crystal  space group  case  functional  result  experiment
tetragonal Zn₂NI  I4̄2d, #122  -  r2SCAN  density 5.76 g/cm³; energy above competing phases 23 meV/atom; cohesive energy 2.57 eV/atom  -
GeF2  P212121  -  r²SCAN+rVV10  density 4.02 g/cm³; energy above competing phases 21 meV/atom; cohesive energy 4.15 eV/atom  density 3.64 g/cm³ (orthorhombic, 298 K), cohesive energy 4.19 eV per atom (heats of formation)
NiO2  R-3m  -  r²SCAN+rVV10  density 5.17 g/cm³; cohesive energy 4.46 eV/atom  -
Ta2NiAl3  P63/mmc  -  PBE  density 9.35 g/cm³; energy above competing phases -64 meV/atom; cohesive energy 5.69 eV/atom; states at Fermi level 0.30 per eV per atom  -
Ag2MgCl4  Cmmm  -  r2SCAN  density 3.85 g/cm³; energy above competing phases 10 meV/atom; cohesive energy 3.09 eV/atom  -
KCr5O2N4  P-3m1  -  r2SCAN  density 5.42 g/cm³; energy above competing phases 13 meV/atom; cohesive energy 4.87 eV/atom  -
rhombohedral lutetium silver selenide (LuAgSe₂)  R3̄m, #166  -  r²SCAN+rVV10  density 7.94 g/cm³; energy above competing phases 27 meV/atom; cohesive energy 4.60 eV/atom  LuAgSe2 (orthorhombic, AgErSe2 type, P212121): density 7.64 g/cm³ (X-ray density)
orthorhombic calcium tin oxide (Ca₂SnO₄)  Pbam, #55  -  r2SCAN  density 4.79 g/cm³; energy above competing phases -26 meV/atom; cohesive energy 5.42 eV/atom  -
hexagonal rubidium tantalum telluride (RbTaTe₃)  P6₃/mmc, #194  -  r²SCAN+rVV10  density 6.32 g/cm³; energy above competing phases 17 meV/atom; cohesive energy 4.02 eV/atom; states at Fermi level 0.39 per eV per atom  -
rhombohedral lead manganese fluoride (PbMnF₆)  R3̄m, #166  -  r²SCAN+U  density 6.14 g/cm³  -
UO2  Fm-3m  -  r²SCAN+U  density 10.86 g/cm³  density 10.9 g/cm³ (288 to 298 K)
tetragonal Ni₁₁Ge₂Te₄  P4mm, #99  -  r²SCAN+rVV10  density 8.45 g/cm³; energy above competing phases 23 meV/atom; cohesive energy 4.46 eV/atom; states at Fermi level 0.51 per eV per atom  -
hexagonal potassium mercury phosphide (KHgP)  P6₃/mmc, #194  -  r2SCAN  density 5.41 g/cm³; energy above competing phases 38 meV/atom; cohesive energy 1.96 eV/atom; states at Fermi level 0.02 per eV per atom  -
monoclinic copper cobalt fluoride (CuCoF₆)  C2/m, #12  -  r²SCAN+U  density 4.05 g/cm³  -
LiCoFe4O8  Cm  -  r²SCAN+U  density 4.72 g/cm³  -
BiC6F3  P1  no spin  r²SCAN+rVV10  density 4.94 g/cm³; cohesive energy 6.17 eV/atom; states at Fermi level 0.01 per eV per atom  -
cubic europium lead oxide (Eu₃PbO)  Pm3̄m, #221  -  r²SCAN+rVV10  density 9.04 g/cm³; energy above competing phases -77 meV/atom; cohesive energy 4.37 eV/atom; states at Fermi level 0.43 per eV per atom  -
rhombohedral potassium silver fluoride (KAgF₆)  R3̄, #148  -  r2SCAN  density 3.77 g/cm³; energy above competing phases -29 meV/atom; cohesive energy 2.63 eV/atom  -
Ba3Ti4F18  P-1  -  r2SCAN  density 3.77 g/cm³; energy above competing phases 5 meV/atom; cohesive energy 5.46 eV/atom  -
rhombohedral Th₂BeSiC  R3m, #160  NSP calculation  r2SCAN  density 8.87 g/cm³; cohesive energy 6.16 eV/atom; states at Fermi level 0.26 per eV per atom  -
monoclinic Nb₄O₉I₂  C2/m, #12  -  r²SCAN+rVV10  density 5.06 g/cm³; energy above competing phases 30 meV/atom; cohesive energy 6.24 eV/atom  -
monoclinic Cr₃(PO₄)₂  C2, #5  -  r²SCAN+U  density 3.88 g/cm³; energy above competing phases 85 meV/atom  -
CsIrSn4  I4/mcm  -  r2SCAN  density 6.87 g/cm³; cohesive energy 3.72 eV/atom; states at Fermi level 0.17 per eV per atom  -
rhombohedral gold chromium oxide (AuCrO₂)  R3̄m, #166  -  r²SCAN+U  density 9.67 g/cm³; energy above competing phases -19 meV/atom  -
Sn2P2S6  Pc  -  r²SCAN+rVV10  density 3.50 g/cm³; energy above competing phases -26 meV/atom; cohesive energy 3.68 eV/atom  density 3.54 g/cm³ (298 K)
spinel Co₂MnO₄  -  -  r²SCAN+U  density 5.73 g/cm³; energy above competing phases 71 meV/atom  -
rhombohedral Li₂Sr₂BN₃  R3̄m, #166  -  PBE  density 3.44 g/cm³; energy above competing phases 72 meV/atom; cohesive energy 4.32 eV/atom  -
orthorhombic lithium vanadium oxide (LiV₂O₅)  Pmn2₁, #31  -  r²SCAN+U  density 3.32 g/cm³; energy above competing phases 52 meV/atom  -
tetragonal K₅Ag₂Se₂Cl₃  I4/mmm, #139  -  rev-vdW-DF2  density 3.27 g/cm³; energy above competing phases 24 meV/atom  -
hexagonal rubidium niobium technetium telluride (Rb₂Nb₃Tc₃Te₆)  P6̄, #174  -  PBEsol  density 6.50 g/cm³  -
TiTaN2  R-3m  -  r2SCAN  density 10.58 g/cm³; energy above competing phases 157 meV/atom; cohesive energy 7.05 eV/atom; states at Fermi level 0.41 per eV per atom  -
tetragonal intermetallic Ti₄Ru  I4/m, #87  -  r2SCAN  density 6.06 g/cm³; energy above competing phases 16 meV/atom; cohesive energy 5.34 eV/atom; states at Fermi level 1.30 per eV per atom  -